DFT results

With LDA, we obtain for tetragonal Zr2RuHg (space group P4/mmm) an average DOS within approximately ±0.2 eV of the Fermi level of 0.733 states/eV per atom and a Fermi-surface average of v_F of 3.388 10⁵ m/s. Calculations on orthorhombic ZrCd2 (space group Fddd) (at the lattice parameters of ZrSn2) with HSE06 yield an average DOS within approximately ±0.2 eV of the Fermi level of 0.789 states/eV per atom.